According to r²SCAN+rVV10, monoclinic (P21/c) HfO2 with W on 12.5% of the cation sites and compensating vacancies on 6.25% of the cation sites (stress-free, one quasi-random Hf26W4O64 cell) has a mean BEC of W of 6.38 e, a mean BEC of Hf of 5.20 e and a mean BEC of O of -2.51 e.